Calculated properties

## GaInSc2Cd2O8 [C2/m, no. 12], biaxially strained by -3% in the (010) plane
PBE results
lattice constant a: 10.66 Å
lattice constant b: 6.602 Å
lattice constant c: 6.207 Å
density: 5.770 g/cm³
mean distance to the nearest neighbour: 2.087 Å
shortest distance from O to its first shell of neighbours: 2.032 Å

## 8H-SiC [P63mc], +1% biaxial strain in the (0001) plane
PBEsol results
strain normal to the (0001) plane: -0.211 %

## Mo5Ta [Cmmm, no. 65], biaxially strained by +2% in the (001) plane
MACE-MPA-0 (machine-learned potential) results
energy relative to the unstrained cell: 22.27 meV/atom
mean in-plane stress, positive in tension: 10.64 GPa

## AlFeLa2O6 [P4/mmm, no. 123]
SevenNet-0 (machine-learned potential) results
remark: without LO-TO splitting
highest zone-center phonon frequency: 646 cm-1